{"compound": "magnesium copper zinc germanide MgCu₂ZnGe₂", "space_group": "P4/nmm", "method": "phonons alone in r2SCAN, at 300 K", "r2SCAN electron mean free path at 300 K [nm]": 13.5}
{"compound": "MgSnP2", "space_group": "P-4m2", "method": "r2SCAN", "high-frequency dielectric constant": 8.43, "min. optical phonon freq. (Γ point) [cm⁻¹]": 96, "highest optical phonon frequency for q → 0 including the nonanalytic term [cm⁻¹]": 395}
{"compound": "LiMg₂In₂ intermetallic", "space_group": "R3̄m", "method": "r2SCAN+rVV10", "theoretical bandgap energy [eV]": 0.0}
{"compound": "molybdenum beryllium carbide MoBe₂C₂", "space_group": "P6₃/mmc", "method": "r2SCAN", "mean atomic volume [Å³ per atom]": 8}